Simulation summary

## intermediate minimum on the potential energy surface for the gas-phase ligand exchange RhCl(CO)₂ + GeH₄ → RhH(CO)₂ + GeH₃Cl, singlet spin state, its reacting bonds limited to the old rhodium–chlorine and the new rhodium–hydrogen
ωB97X-D3(BJ) results
Ge–Cl distance (bond formed in the reaction): 4.48 Å
MBO(Ge–Cl) for the bond formed during the reaction: 0.04